First-principles data

ordered SnS0.75Se1.25 (space group Cm), Cm ordered phase, 33% dissimilar pairs / DFT-LDA (remark: doubtful: it includes the strain energy of another functional's geometry) / configurational energy relative to the ordered Cm structure containing 46% unlike pairs 2.058 meV/atom
CdHgZn2S4 (space group P1), P1 ordered phase, 54% dissimilar pairs / DFT (PBE) (remark: doubtful: it includes the strain energy of another functional's geometry) / configurational energy relative to the ordered Cm structure containing 46% unlike pairs -20.21 meV/atom
InGaAl2Sb4 (space group P1), P1 ordered phase, 50% dissimilar pairs / DFT (r2SCAN) / configurational energy relative to the ordered Cm structure containing 46% unlike pairs 0.757 meV/atom
ordered AlP0.375As0.625 (space group Cm), Cm ordered phase, 50% dissimilar pairs / DFT (r2SCAN) (remark: doubtful: it includes the strain energy of another functional's geometry) / configurational energy relative to the ordered Cm structure containing 46% unlike pairs -1.318 meV/atom